Within r2SCAN, HfMnSb2 (space group P-3m1, trigonal) is found to have a crystal density of 8.45 g/cm³, an E_compound − E_competing phases of -13 meV per atom, a cohesive energy per atom of 4.11 eV/atom and a DOS at the Fermi level of 0.38 per eV per atom.